First-principles data

With r²SCAN+rVV10, we obtain for rhombohedral Au1 Sb3 Te4 Y8 (space group R-3m) an Au local moment of 0.05 Bohr magnetons.
With DFT-r2SCAN, we obtain for monoclinic V-Mn-Fe compound V3MnFe (space group C2/m) a Mn local moment of 1.09 Bohr magnetons and a Fe local moment of 1.97 Bohr magnetons.
With DFT-r2SCAN, we obtain for LaSc2Ni9 (space group R-3m) a La local moment of -0.04 Bohr magnetons and a Sc local moment of -0.08 Bohr magnetons.
With r²SCAN+U, we obtain for orthorhombic rubidium calcium vanadium fluoride (RbCaVF6) (space group Imma) a V local moment of 1.52 Bohr magnetons.
Calculations on tetragonal barium indium silicide (Ba5InSi2) (space group I4/mcm) with DFT-r2SCAN yield an In local moment of 0.43 Bohr magnetons.
Calculations on RbNaPu2I8 (space group P2/m) with r²SCAN+U yield a Pu local moment of 4.92 Bohr magnetons.
Calculations on Na6FeF8 (space group Immm) with r²SCAN+U yield a Fe local moment of 3.48 Bohr magnetons.
With DFT-r2SCAN, we obtain for Zr2CrZn (space group P4/mmm) a Zr local moment of -0.31 Bohr magnetons and a Cr local moment of 2.59 Bohr magnetons.